Calculated properties

## ZrAg3NaTe4 (P-43m, cubic)
MACE-MPA-0+D3(BJ) (machine-learned potential) results
lowest optical-branch frequency at the BZ center (negative for an imaginary mode): 10.59 cm-1

## Sc2TiAl (Fm-3m)
PBEsol+SOC results
calculated VBM–CBM gap: 0.00 eV

## Sn2HfSSe5 (P3m1, trigonal)
mBEEF results
hole effective mass mh* harmonically averaged over directions: 0.318 m0

## delafossite CuGaO2 (R-3m), +1.6% uniaxial strain along [0001]
r²SCAN results
elastic strain energy: 3.857 meV/atom
tension-positive uniaxial stress: 7.084 GPa

## Hf3S4Te2 (C2/m, monoclinic), (100) biaxial strain, ε = -1%
rVV10 results
volume: 26.6 A^3/atom

## Ga2BP3 (Cmc21, orthorhombic), -1.5% uniaxial strain parallel to [010]
LC-ωPBE results
calculated VBM–CBM gap: 6.11 eV

## SnPb3Se4 (C2/m, monoclinic)
r²SCAN results
lowest optical-branch frequency at the BZ center (negative for an imaginary mode): -27.22 cm-1

## TaZr2CN (C2, monoclinic), using the Zr2VCN cell parameters
r²SCAN results
electron-phonon coupling constant λ: 0.311
mean free path of electrons at room temperature: 7.098 nm

## CaBaSb (P4/nmm, tetragonal)
HSE06 results
remark: doubtful: it includes the strain energy of another functional's geometry
E_form: -0.92 eV per atom

## RbScTe2 (R-3m)
GGA-PBEsol results
E_form: -1.24 eV per atom

## calcite-type SrCO3 (R-3c)
HSE06+BSE results
electron–hole binding energy of the lowest direct excitonic state: 2.817 eV
BSE refractive index at 589 nm: 1.692
observed: SrCO3 (aragonite type, Pnma): refractive index 1.62 (average over the principal directions)

## YHfAg (P21/m)
HSE06 results
calculated VBM–CBM gap: 0.00 eV

## Hg2Cd3S4Se (R3m, rhombohedral)
r²SCAN results
hole effective mass mh* harmonically averaged over directions: 0.183 m0

## AuPdSrSi2 (I-4m2, tetragonal), +1.2% uniaxial strain parallel to [110]
vdW-DF2 results
electronic density of states near the Fermi level (within about 0.2 eV): 0.469 states/eV per atom
elastic strain energy: 0.321 meV/atom
tension-positive uniaxial stress: 0.417 GPa

## BaSrPtO3 (C2/m)
HSE06 results
calculated VBM–CBM gap: 2.12 eV

## SrSbPO6 (P312, trigonal)
r²SCAN results
calculated VBM–CBM gap: 4.28 eV